Calculated properties

Formula & Symmetry & System & Functional & Remark & γ$_{surf}$ [J/m²] \\
\hline
Ga$_{2}$Ni$_{3}$Mn (10$\bar{1}$0) & P$\bar{3}$m1 & 14.0 Å thin film & HSE06 & doubtful: it includes the strain energy of another functional's geometry & 1.8 \\